Simulation summary

[r2SCAN+rVV10 with HSE06 band edges] P-6m2 WN(0001) on P2/c GdTaO4(001) (remark: this method failed a lab check: a barrier's change between two metals on one substrate; 4f levels left out): n-type Schottky barrier = 1.81 eV, p-type Schottky barrier = 3.80 eV
[r2SCAN+rVV10 with HSE06 band edges] TaP(101) on a ScAlN2(100) [wurtzite (11-20)] substrate, fit 2 (remark: this method failed a lab check: a barrier's change between two metals on one substrate): n-type Schottky barrier = 1.86 eV, p-type Schottky barrier = 2.35 eV
[r2SCAN+rVV10 with HSE06 band edges] TaSe2/GeS monolayer junction (remark: this method failed a lab check: a barrier's change between two contacts, against spectra): n-type Schottky barrier = 2.13 eV, p-type Schottky barrier = 0.272 eV
[r2SCAN with HSE06 band edges] Pt/Ga2AsSb(001) metal-semiconductor junction (remark: this method failed a lab check: a barrier's change between two contacts on one III–V crystal; this method failed a lab check: a barrier's change between two nitrides or other such compounds on Si or Ge): n-type Schottky barrier = 0.255 eV, p-type Schottky barrier = 0.157 eV
[r2SCAN+rVV10 with HSE06 band edges] Hf(0001) on a BaO2(001) substrate (remark: this method failed a lab check: a barrier's change between two metals on one substrate): n-type Schottky barrier = 1.14 eV, p-type Schottky barrier = 2.71 eV
[r2SCAN+rVV10 with HSE06 band edges] Ta5N6(0001) on a Te4O9(0001) substrate (remark: this method failed a lab check: a barrier's change between two metals on one substrate): n-type Schottky barrier = 0.405 eV, p-type Schottky barrier = 3.22 eV
[r2SCAN+rVV10 with HSE06 band edges] Na(100) on a CuFeO2(01-12) substrate (remark: this method failed a lab check: a barrier's change between two metals on one substrate): n-type Schottky barrier = 0.716 eV, p-type Schottky barrier = 1.00 eV
[r2SCAN+rVV10 with HSE06 band edges] Ca(100) on a Ba3GeO(010) substrate (remark: this method failed a lab check: a barrier's change between two metals on one substrate): n-type Schottky barrier = 0.0501 eV, p-type Schottky barrier = 0.530 eV